First-principles data

When the (0001) surface of α-quartz germania (7.6 Å film) is calculated with GGA-PBEsol, the E_vac − E_CBM is 5.46 eV. We ran r2SCAN+D3(BJ) on a two-dimensional crystal of rhombohedral indium monotelluride (space group R3m, #160) (1 layer) and found that its E_vac − E_CBM is 3.73 eV. We ran GGA-PBE on the (110) surface of orthorhombic NiRhCuAl (space group Pmm2, #25) (6.4 Å film) and found that its workfunction is 4.82 eV. We ran GGA-PBEsol on the (010) surface of orthorhombic InGaN₂ (space group Pmc2₁, #26) (5.8 Å film) and found that its E_surf is 1.45 J m⁻². When cubic AgPb (space group Pm3̄m, #221) is calculated with GGA-PBE, the calculated VBM–CBM gap is 0.00 eV. We ran GGA-PBEsol on monoclinic SnGeSi (space group C2/m, #12) and found that its mean atomic volume is 25.4 Å³ per atom. When the (112̄0) surface of rhombohedral NaYAsBr (space group R3m, #160) (8.2 Å film) is calculated with r2SCAN+rVV10, the E_vac − E_CBM is 2.51 eV. When SnCSi10 (space group Cm) is calculated with AM05, the N(E) within ~0.4 eV of E_F is 0.101 states/eV per atom.